DFT results

Ru2PdPtO8 [Immm, #71]; PBEsol+DMFT; largest lasting moment of a d shell in the paramagnet 1.349 μB; largest instantaneous moment of a d shell 1.948 μB
Ca2Cu3Si [R-3m, #166]; DFT-LDA; energy of formation -0.26 eV per atom
MgZn3S2Se2 [R3m, #160], +1% uniaxial strain along [0001]; evGW0@r²SCAN; computed band gap 3.03 eV
B2 ruthenium monoaluminide [Pm-3m, #221], +1.5% biaxial strain in the (110) plane, other dimensions held; HSE06 hybrid DFT; lowest optical phonon at the zone centre (negative if imaginary) 287.2 cm⁻¹
MgCu2SnTe4 [P-42m, #111]; r2SCAN meta-GGA (remark: metallic, and in good metals electrons carry most of the heat; the lattice part leaves out scattering by electrons, so may be too high); lowest optical phonon at the zone centre (negative if imaginary) 50.87 cm⁻¹; mean lattice thermal conductivity at 300 K 7.063 W/(m K); lattice thermal conductivity across the c axis at 300 K 7.516 W/(m K); lattice thermal conductivity along the c axis at 300 K 6.156 W/(m K); mean lattice thermal conductivity at 300 K with a single isotope of each element 7.210 W/(m K)
NaIrSe2 [P-3m1, #164]; WC (remark: doubtful: it includes the strain energy of another functional's geometry); energy of formation -0.60 eV per atom
Ta2NbC2 [C2/c, #15]; GGA-PBEsol; resistivity at 300 K 16.1 μΩ cm
ZrVPb [I4/mmm]; GGA-PBEsol; elastic constant C33 190.2 GPa; elastic constant C44 49.55 GPa; Poisson's ratio (Hill average) 0.340
NaInZrF6 [P312]; HSE06 hybrid DFT; energy of formation -3.22 eV per atom
LaCoAl5 [P4/mmm, #123]; optB88-vdW; volume 19.0 Å³ per atom
Ta2Al3In [Fmmm]; HSE06 hybrid DFT; computed band gap 0.00 eV
AlBiS2 [P2/c, #13]; GGA-PBEsol; density of states within about 0.2 eV of the Fermi level 0.124 states/eV per atom
La2TeSeH2 [P-6m2]; GGA-PBEsol; hole mass (harmonic mean over directions) 0.384 m_e; shear modulus (Hill average) 49.28 GPa; Young's modulus (Hill average) 120.6 GPa; elastic constant C11 136.2 GPa; elastic constant C12 44.49 GPa
Sr3Al2Se6 [I4/mmm, #139]; LAK (remark: doubtful: it includes the strain energy of another functional's geometry); energy of formation -1.50 eV per atom
CdZn2SeTe2 [P2], +2.4% uniaxial strain along [010], other dimensions held; r2SCAN meta-GGA; computed band gap 0.56 eV
yttrium monoaluminate (YAlO3) [P2_1/m, #11]; optB88-vdW; computed smallest direct gap 4.492 eV